First-principles data

When CdSiSe2 (P-6m2) is calculated with DFT-LDA, the energy of formation is -0.07 eV/atom. We ran SevenNet-0 (machine-learned potential) on cubic tungsten trioxide and found that its energy relative to the P-421m structure is 1.39 meV/atom. When Nb6AlAs (Pm-3) is calculated with MS2 (remark: doubtful: it includes the strain energy of another functional's geometry), the energy of formation is -0.33 eV/atom. We ran r2SCAN+D3(BJ) on GeSi4C5 (I-4m2) (-1.2% uniaxial strain along [110]) and found that its hole mass (harmonic mean over directions) is 0.455 m_e, its energy relative to the unstrained cell is 1.590 meV/atom and its uniaxial stress, positive in tension is -3.988 GPa. When beta-tin Si (I41/amd) is calculated with GGA-PBE (remark: doubtful), the energy relative to the Pm-3m structure is -48.54 meV/atom. When C$_2$Si (P3m1) is calculated with GGA-PBE, the lowest optical phonon at the zone centre (negative if imaginary) is 227.2 cm⁻¹, the mean electronic relative permittivity is 7.095, the long-wavelength refractive index (mean over directions) is 2.664 and the birefringence (extraordinary less ordinary index) is -0.047. We ran MACE-MPA-0 (machine-learned potential) on Hf$_7$ZrN$_8$ (P$\bar{6}$m2) (+2% isotropic strain within the (10$\bar{1}$0) plane) and found that its volume is 12.1 Å³/atom. We ran vdW-DF-cx on Sr$_2$ZrSnO$_6$ (I4/m) (+0.75% isotropic strain within the (001) plane) (remark: doubtful) and found that its hole mass (harmonic mean over directions) is 2.250 m_e. When BaCaLuAsO$_6$ (F$\bar{4}$3m) is calculated with GGA-PBE, the mean electron mass is 0.37 m_e. We ran GGA-PBE on hafnium oxide (Pca2$_1$) (remark: doubtful: it includes the strain energy of another functional's geometry) and found that its energy of formation is -3.51 eV/atom. In the lab, HfO2 (monoclinic, P21/c) shows a formation enthalpy of -1144.7 kJ/mol (298 K). When GaAlNP (Pmm2) (-1% biaxial strain in the (001) plane) is calculated with GGA-PBE, the volume is 15.6 Å³/atom. When Ga7P4As3 (Cm) is calculated with GFN1-xTB (tight binding), the bulk modulus is 64 GPa. When CrFeB8 (P2/m) is calculated with MACE-MPA-0 (machine-learned potential), the energy of formation is -0.25 eV/atom. We ran revPBE on Sr$_2$CoMnO$_5$ (P4/mmm) (+2.4% axial strain along [001] at fixed cross-section) and found that its net moment is 0.68 μB/atom. We ran rVV10 on SnHgTiTe$_4$ (R3m) and found that its energy of formation is -0.25 eV/atom. When Sr2GeMnO6 (P-3m1) (at 4.5 GPa) is calculated with GGA-PBEsol (remark: not the ground state), the volume is 11.8 Å³/atom.